Computed values

- alpha-Ti2O3, on the lattice of Fe2O3: DFT (PBE) (remark: doubtful) average DOS within approximately ±0.2 eV of the Fermi level 0.402 states/eV per atom
- ZrNbN2 (P4/mmm): SevenNet-l3i5 (machine-learned potential) (remark: without LO-TO splitting) highest-frequency Γ mode without LO–TO splitting 479 1/cm